First-principles data

the reaction AlH(CH3)2I* → Al(CH3)2I* + H* on Al/Cu-terminated η2-CuAl(001) (axes b < c < a) was studied in r²SCAN+rVV10//rev-vdW-DF2 (remark: this method puts whole depositions too far uphill), where its energy of reaction with all species adsorbed separately equals -0.06 eV.

A C atom (bonded to 2 H at 1.08 to 1.10 Å and 2 Si at 1.96 to 1.99 Å; bonded to the added H; 0.7 Å into the amorphous SiO2 from the interface at the Si face (0001) of 4H-SiC) at interstitial H (charge +1; 1.1 Å into the amorphous SiO2 from the interface at the Si face (0001) of 4H-SiC) in a stack of SiO2 (nitrided) on SiC (4H polytype, polar planes) was studied in PBEsol ΔSCF on HSE06 geometries (remark: atoms' shifts narrowly missed their lab check; one small model of the interface), where its C 1s binding energy shift with respect to the same atom without the defect equals 0.40 eV, its initial-state contribution to the C 1s core-level shift relative to the same atom without the defect equals -0.07 eV and its final-state (screening) contribution to the C 1s binding energy shift relative to the same atom in the defect-free structure equals 0.47 eV.

Within r²SCAN+rVV10, a C atom (bonded to 2 H, C and Ru) of intact adsorbed RuCpEt(CO)2 on hydroxylated m-ZrO2(-111) slab with 4.5 bridge-bonded OH per nm² of surface (adsorbed at a surface density of 0.75 × 10¹⁴ per cm²) is found to have a bond length d(C-H) of 1.09 Å, a bond distance R(C–C) of 1.52 Å, a bond length d(C-Ru) of 2.16 Å and a vertical distance above the highest heavy atom of the adsorbate-free surface of 4.0 Å.

Within RPBE//rev-vdW-DF2, CNH adsorbed on RuAl(110) exposing both Al and Ru atoms (remark: the same calculation in rev-vdW-DF2 missed its lab check) is found to have a formation energy w.r.t. CH4(g) + NH3(g) + H2(g) of 1.91 eV.

Within r²SCAN+rVV10, MeOH adsorbed on bare amorphous Al2O3 (coverage 0.90 × 10¹⁴ cm⁻², molecular state) (remark: one small patch, and a learned potential made the glass; at best metastable, as a reacted form is lower in r2SCAN+rVV10) is found to have a surface deformation energy of 0.39 eV, an adsorbate contribution to the deformation energy of 0.05 eV, an interaction energy of the deformed adsorbate and surface of -1.95 eV, an adsorption energy contribution from nonlocal vdW correlation of -0.19 eV, a change in zero-point energy upon adsorption of 0.08 eV and a highest harmonic ν̃ of the adsorbate of 3680 cm⁻¹.

F-43m BAs with [Ge_As] = 2.3×10²¹ cm⁻³ (6.25% of As sites) (neutral dopants arranged periodically, fixed undoped r2SCAN cell, without spin-orbit interaction) was studied in r2SCAN (remark: the same calculation in HSE06 missed its lab check), where its calculated bandgap shift upon doping, measured between the host-like band edges equals -0.093 eV.

The V_Ge–P_Ge center in diamond-cubic Ge (at the measured lattice, charge 0, spin 1/2, about Cs symmetry, nucleus: Ge with 4 Ge at 2.44 to 2.49 Å, 5.86 Å from the atom with the most spin, mean of 2 alike) was studied in PBEsol on HSE06 geometries (remark: probably depends on the cell's size; sensitive to the k-mesh), where its net spin within the atom's Voronoi cell equals 0.032 electrons.

An O atom (bonded to 4 In; to 5 In without the defect; 2.74 Å from the defect) at an O vacancy holding one H (charge +1; as H on metal; the missing O was bonded to 3 In and 1 Ga; nearest metals Ga at 1.8 Å, In at 2.2 Å, In at 2.3 Å, In at 2.8 Å and Ga at 3.4 Å) in amorphous In-Ga oxide (In:Ga = 3:1) was studied in r2SCAN (remark: such values missed their lab check; a learned potential made the glass), where its ¹⁷O QCC (C_Q) equals -1.93 MHz and its asymmetry parameter of the nuclear quadrupole interaction equals 0.48.

Within DD-PBE0 on HSE06 geometries, the V_O–Al_La center in A-type La2O3 (charge -1, spin 1/2, on the O site with 4 La at a mean 2.39 Å, about Cs symmetry, nucleus: La with 7 O at 2.36 to 2.83 Å, 3.79 Å from the atom with the most spin, mean of 2 alike) is found to have a net spin within the atom's Voronoi cell of 0.027 electrons.

Sc on Hf's site next to Ta on Hf's site in HfZrO4 (Pc) (an ordered alloy, in its lowest form at each charge) was studied in DD-r²SCAN (remark: the supercell may bias an open shell's anisotropy; not checked against measurements), where its lowest eigenvalue of the elastic dipole tensor in charge state -1, with the Fermi level at the VBM (positive for lattice expansion) equals -3.6 eV, its elastic dipole P_mid (intermediate eigenvalue, positive for outward expansion of the crystal), charge -1, EF = VBM equals 0.6 eV and its P1 in the -1 charge state for EF = Ev (elastic dipole principal values ordered P1 ≥ P2 ≥ P3, positive for dilatation of the crystal) equals 1.6 eV.

monolayer GeSe (SnS type) (at -2% biaxial strain, in a form that is relaxed from a start with the two planes slid opposite ways, and the metals close together between the chalcogens, on the polar form's lattice) was studied in r²SCAN+rVV10 (remark: not checked against measurements; the gap closes away from the polar form, so it's sensitive to the k-mesh), where its total energy minus that of the polar form equals -92.24 meV per 4-atom cell.

The point defect K_i in tetragonal HfSiO4 (I41/amd) (in the lowest-energy configuration along its migration path) was studied in r2SCAN (remark: not checked against measurements), where its relaxation volume in charge state +1 with the Fermi level at the valence band maximum equals 15.0 Å3 and its relaxation volume ΔV_rel of the +1 charge state, Fermi energy at the conduction band edge equals 19.0 Å3.

monoclinic P21/c Hf0.5Zr0.5O2 with 12.5% cation-site Pr doping and 3.12% of O sites vacant for charge compensation (zero stress, one Hf14Zr14Pr4O62 special quasirandom structure (SQS)) was studied in LDA (remark: not checked against measurements), where its direction-averaged optical permittivity equals 5.04.

An In atom (bonded to 6 O; 2.72 Å from the defect) at an O vacancy (charge +2; the missing O was bonded to 1 In, 2 Ga and 1 Zn; nearest metals In at 2.0 Å, Ga at 2.3 Å, Zn at 2.4 Å, Ga at 2.4 Å and In at 2.7 Å) in amorphous In-Ga-Zn-O (In:Ga:Zn = 1:3:2) was studied in LAK on r²SCAN geometries (remark: such values missed their lab check, which had only other elements; a learned potential made the glass; includes a lasting rearrangement of the glass), where its nuclear quadrupole interaction constant C_Q(¹¹⁵In) equals 289 MHz.

Within r²SCAN+rVV10, a 3-atom Ru cluster on bare C54-TiSi2(001) (lowest form found, including any reaction with the surface) (remark: this method missed its lab check; may include a change of the surface itself; it reacts with the surface, and a lower structure may well be missing; the thin slab distorts; the surface is metastable, as it has a lower form) is found to have a binding energy per atom relative to isolated adatoms (positive = bound) of 0.09 eV, an E_f/atom, referenced to the bulk metal of -1.46 eV and an average binding energy per atom of the supported cluster, free-atom reference (positive = bound) of 8.13 eV.

the reactant complex of the gas-phase protolysis Ni(tmeda)Cl2 + H2O2 → Ni(tmeda)(OOH)Cl + HCl (triplet; tmeda: tetramethylethylenediamine) was studied in PBE0-D3(BJ)//ωB97X-D3(BJ) (remark: not checked against measurements), where its enthalpy change from the free reactants at 298 K equals -68.0 kJ/mol.

Si–O bond cleavage in Si(OH)2F-OSiH3 (a cluster model of SiO2) by H3PO4 in aqueous solution (1 M etchant, no further explicit water, associative path) was studied in PBE0-D3(BJ)/SMD//B3LYP-D4 (remark: this method missed its lab check; the change with temperature is unreliable), where its log10 of the per-bond transition state theory rate in s⁻¹ at 80 °C in 1 M etchant equals 3.0 and its log10 of the per-bond transition state theory rate in s⁻¹ at 160 °C in 1 M etchant equals 3.1.

Within r²SCAN on r²SCAN+rVV10 geometries, an I atom (bonded to Hf, and to Ti of the surface; one of 3 alike) of intact adsorbed HfI4 on surface-hydroxylated anatase TiO2(001) (4.7 OH_t/nm²) (adsorbed at a surface density of 0.78 × 10¹⁴ per cm²) (remark: the real surface's full reconstruction is left out) is found to have a net Bader charge of the iodine atom in the ground state of -0.57 e, a final-state partial charge on I from Bader analysis, including the charge of the core hole of 0.06 e, an extra electrons in the adsorbate's Bader volumes with the core hole relative to the ground state (overestimate of charge transfer) of 0.24 and a range (max − min) of I 3d5/2 shifts over like atoms in the initial-state approximation of 0.16 eV.

Within PBE0-D3(BJ)/SMD//B3LYP-D4, the cleavage of the Si–N bond in the silicon nitride model cluster Si(NH2)3-NH2 by aqueous HF2⁻ in the presence of NH4⁺ (1 M pre-complexed etchant, +3 explicit H2O, associative route) (remark: this method missed its lab check) is found to have a free energy of the hydrogen-transfer transition state TS2 with respect to the isolated reactants at 25 °C of -30.0 kJ/mol and a Gibbs free energy of the third intermediate (adduct) relative to the separated reactants at 25 °C of -38.0 kJ/mol.

the aqueous cleavage of the Si-O bond of Si(CH2CH2CF3)(CH3)2-OSiH3 (a cluster model of a silylated oxide or low-k film) by water (helped by H3PO4) (3 further explicit waters, etchant at 1 mol/L, direct path with no adduct) was studied in ωB97M-V/C-PCM//B3LYP-D4 (remark: this method missed its lab check; the change with temperature is unreliable), where its log10 of the per-bond transition state theory rate in s⁻¹ at 80 °C in 1 M etchant equals -5.9 and its log10 of the per-bond transition state theory rate in s⁻¹ at 160 °C in 1 M etchant equals -4.5.

An O atom (bonded to 1 In and 2 Ga; 3.31 Å from the defect) at interstitial H (charge -1; as a hydroxyl; nearest metals Ga at 2.6 Å, Ga at 2.6 Å, Ga at 2.7 Å, Ga at 2.8 Å and Ga at 3.0 Å) in amorphous In-Ga oxide (In:Ga = 1:5) was studied in LAK on r²SCAN geometries (remark: such values missed their lab check; a learned potential made the glass; metals trap two of the electrons, and in HSE06 such forms are almost never as stable as charge +1; includes a lasting rearrangement of the glass), where its ¹⁷O QCC (C_Q) equals 5.72 MHz.

Within PBEsol on HSE06 geometries, interstitial H (charge +1; 4.9 Å into the amorphous SiO2 from the interface; nearest its centre are H at 0.0 Å, O at 1.0 Å and O at 1.6 Å) in a stack of SiO2 on the (110) surface of Si0.75Ge0.25 constrained in plane to the silicon lattice (remark: atoms' shifts narrowly missed their lab check; one small model of the interface) is found to have a defect-induced O 1s core-level binding energy shift (initial-state approximation, single atom at 2.8 Å from the defect centre, lower-valued of 2 groups there) of 0.70 eV, an initial-state ΔBE(O 1s) due to the defect (single atom, higher ΔBE of 2 site types 2.8 Å from defect center) of 0.82 eV, a defect-induced initial-state O 1s CLS of a single atom at 3.0 Å from the centre of the defect of 0.67 eV, a defect-induced initial-state O 1s CLS of a single atom at 3.1 Å from the centre of the defect of 0.65 eV, a defect-induced initial-state O 1s CLS of a single atom at 3.3 Å from the centre of the defect of 1.40 eV and a defect-induced initial-state O 1s CLS of a single atom at 3.5 Å from the centre of the defect of 1.43 eV.

Within B3LYP-D4/C-PCM, the first intermediate in the aqueous cleavage of the Si-Si bond of SiH(SiH3)(OH)-SiH3 (a cluster model of silicon) by HF with H3O⁺ (3 further explicit waters, etchant at 1 mol/L, its parts already together, associative path; at this point: adduct) is found to have a length of the Si–Si bond to the leaving group of 2.349 Å, a Si-F bond length (entering group) of 1.896 Å and an angle θ between the newly formed bond and the bond to the leaving group (LG) of 91 degrees.

a regular Si-O bond near the interface of HfO2/SiO2 on Si(110) (1.0 Å into the amorphous SiO2 from interface 1, the upper (110) face of Si against SiO2, total charge 0, reaction: among the atoms of Si-O + HF, a step that breaks O-H and F-H and forms O-H, Si-F, O-Hf and Si-F) was studied in r²SCAN+rVV10 + transition-state theory with a kT/h prefactor (remark: one path at one site in one model; a more direct path may be much lower; not checked against measurements), where its order of magnitude, log10(k/s⁻¹), of the forward rate with zero-point vibrational energy correction at 125 °C equals 2.4, its order of magnitude, log10(k/s⁻¹), of the forward rate with zero-point vibrational energy correction at 400 °C equals 6.9, its log10 of the ZPE-corrected reverse rate constant in s⁻¹ at 125 °C equals 8.8 and its log10 of the ZPE-corrected reverse rate constant in s⁻¹ at 400 °C equals 10.7.